DFT results

* RuCuO3 (R-3), on the lattice of FeCuO3: rVV10+U (remark: doubtful: a missing or small moment may come from starting with too little spin, or none) DOS within ~0.2 eV of EF 0.619 states/eV per atom